Compound	Case	Method	Remark	Result
methylated a-SiO2 slab modeling SiOCH, bearing 2.8 Si-CH3 groups and 1.4 OH groups per nm²	reaction aniline → NHPh* + H* (by N-H scission, opening one of the surface's Si-O bonds), at a gas pressure of 10 Pa, in a 1.45 nm² simulation cell	transition-state theory on ωB97M-V//r2SCAN+rVV10	r2SCAN+rVV10 missed its lab check on sticking probabilities; one patch of a glass that a learned potential made; the slab may have a lower form	Arrhenius E_a of the reaction from the adsorbed state at 250 °C 1.42 eV; log10 k_fwd (k_fwd in s⁻¹, adsorbed reactant) at 250 °C -1.5; base-10 logarithm of the reverse rate coefficient in s⁻¹ at 250 °C 2.1; log10 of the gross forward rate per site in s⁻¹ at 250 °C, not corrected for the reverse reaction -6.3
a-Si3N4 slab terminated by NH2 (4.3 nm⁻²) and NH (4.3 nm⁻²)	reaction [C2H3O2]* + Mo(cht)(CO)3 → [C2H3O2]Mo(cht)(CO)2* + CO (Mo(cht)(CO)3 = tricarbonyl(cycloheptatriene)molybdenum) at a full inhibitor layer of acetic acid (bound by AcOH + NH2* → C2H3O2* + NH3; 4.3 per nm²), at a gas pressure of 10 Pa, in a 1.16 nm² simulation cell	transition-state theory on rev-vdW-DF2//r2SCAN+rVV10	not checked against measurements; an unconfirmed saddle; its edge-sharing tetrahedra may be unusually reactive; one patch of a glass that a learned potential made; the slab has a lower form; with estimated vibrations	Arrhenius E_a of the reaction from the adsorbed state at 250 °C 1.81 eV; log10 k_fwd (k_fwd in s⁻¹, adsorbed reactant) at 250 °C -4.4; base-10 logarithm of the reverse rate coefficient in s⁻¹ at 250 °C 8.9; log10 of the reactive sticking coefficient at 250 °C -16.1
a-Al2O3 with a surface OH coverage of 7.2 per nm²	reaction O-H* + MoCp2H2 → O-MoH2(C5H5)* + CpH (MoCp2H2 = bis(cyclopentadienyl)dihydridomolybdenum) at a full inhibitor layer of acetylacetone (enol) (bound by Hacac + OH* → C5H7O2* + H2O; 3.6 per nm²), at a gas pressure of 10 Pa, in a 1.11 nm² simulation cell	transition-state theory on optB88-vdW//r2SCAN+rVV10	not checked against measurements; from a constrained structure, not a true saddle; one patch of a glass that a learned potential made; the slab has a lower form; with estimated vibrations	Arrhenius E_a of the reaction from the adsorbed state at 250 °C 4.70 eV; log10 k_fwd (k_fwd in s⁻¹, adsorbed reactant) at 250 °C -33.1; log10 of the reactive sticking coefficient at 250 °C -43.5
a-HfO2 with a surface OH coverage of 6.7 per nm²	reaction O-H* + Hf(OtBu)4 → O-Hf(OtBu)3* + tBuOH (Hf(OtBu)4 = tetrakis(tert-butoxo)hafnium) at a full inhibitor layer of butylphosphonic acid (bound by BuPO3H2 + OH* → PC4H10O3* + H2O; 3.3 per nm²), less one molecule per cell,, at a gas pressure of 10 Pa, in a 1.19 nm² simulation cell	transition-state theory on rev-vdW-DF2//r2SCAN+rVV10	not checked against measurements; a surface atom is drawn up, over an unknown barrier; an unconfirmed saddle; crowded by its periodic images; one patch of a glass that a learned potential made; with estimated vibrations	Arrhenius E_a of the reaction from the adsorbed state at 250 °C 0.85 eV; log10 k_fwd (k_fwd in s⁻¹, adsorbed reactant) at 250 °C 4.1